DFT results

Cu9Al4 [P-43m], neutral Cu vacancy (site 4 of 6), 52-atom cell, Al-rich by GGA-PBEsol (remark: doubtful) -> formation energy E_f 0.5 eV